| compound | space group | method | result | lab value |
|---|---|---|---|---|
| Ag5S6Sr3 | P31m | r²SCAN | density 5.03 g/cm³; energy above competing phases 58 meV/atom; cohesive energy 3.74 eV/atom; states at Fermi level 0.47 per eV per atom | - |
| Ac8Pd9Se12 | I-42d | r²SCAN | density 8.77 g/cm³; energy above competing phases 137 meV/atom; cohesive energy 4.79 eV/atom | - |
| AcP2Ru2 | I4/mmm | r²SCAN | density 8.68 g/cm³; energy above competing phases -130 meV/atom; cohesive energy 5.70 eV/atom; states at Fermi level 0.57 per eV per atom | - |
| Mg5O36PtV12 | P-1 | r²SCAN | density 4.03 g/cm³; energy above competing phases 22 meV/atom; cohesive energy 5.74 eV/atom | - |
| La2WO6 | P-62c | r²SCAN+U | density 6.96 g/cm³; energy above competing phases 13 meV/atom | - |
| CrMoO4 | I4_1md | r²SCAN+U | density 5.53 g/cm³; energy above competing phases -12 meV/atom | - |
| InSe | Pnnm | r²SCAN+rVV10 | density 6.07 g/cm³; energy above competing phases 16 meV/atom; cohesive energy 3.30 eV/atom | InSe (phase not stated): density 5.55 g/cm³ |
| MgSnO3 | R3c | r²SCAN | density 5.70 g/cm³; energy above competing phases 6 meV/atom; cohesive energy 5.01 eV/atom | - |
| CuAlS2 | Pna21 | r²SCAN+rVV10 | density 3.52 g/cm³; energy above competing phases 7 meV/atom; cohesive energy 4.47 eV/atom | CuAlS2 (chalcopyrite, I-42d): density 3.47 g/cm³ |
| CsN42Nb8Si14Ta13 | P-6 | r²SCAN | density 7.09 g/cm³; energy above competing phases 52 meV/atom; cohesive energy 6.67 eV/atom; states at Fermi level 0.30 per eV per atom | - |
| AgSr4Te5 | P3m1 | r²SCAN | density 4.97 g/cm³; cohesive energy 3.69 eV/atom; states at Fermi level 0.477 per eV per atom | - |
| Cd12Zn4OTe15 | R3m | HSEsol | density 5.96 g/cm³; energy above competing phases 64 meV/atom | - |
| boron monoarsenide | P6_3mc | r²SCAN+rVV10 | density 5.24 g/cm³; energy above competing phases 9 meV/atom; cohesive energy 4.79 eV/atom | BAs (F-43m): density 5.22 g/cm³ |
| chalcopyrite zinc tin diphosphide | - | r²SCAN+rVV10 | density 4.57 g/cm³; energy above competing phases -32 meV/atom; cohesive energy 3.33 eV/atom | density 4.527 g/cm³ (chalcopyrite, X-ray) |
| KCuHfS3 | P21/m | r²SCAN | density 4.70 g/cm³; energy above competing phases -69 meV/atom; cohesive energy 4.80 eV/atom | - |
| Lu2Th(CN2)5 | Pmmm | r²SCAN | density 4.70 g/cm³; energy above competing phases 36 meV/atom; cohesive energy 6.41 eV/atom | - |